Compound & System & Method & Remark & ¹⁷O QCC (C_Q) [MHz] \\
\hline
a-InGaZnO4 (cooling rate 3 K/ps) & O atom (bonded to 2 In and 3 Zn; to 2 In and 2 Zn without the defect; 3.58 Å from the defect) at interstitial H (charge -1; as a hydroxyl; nearest metals Ga at 2.4 Å, Ga at 2.4 Å, Zn at 2.5 Å, In at 3.1 Å and In at 3.2 Å) & HSE06 on r2SCAN geometries & such values missed their lab check; a learned potential made the glass; metals trap two of the electrons, and in HSE06 such forms are almost never as stable as charge +1; includes a lasting rearrangement of the glass; the sign means little, as η is near 1 & 2.05 \\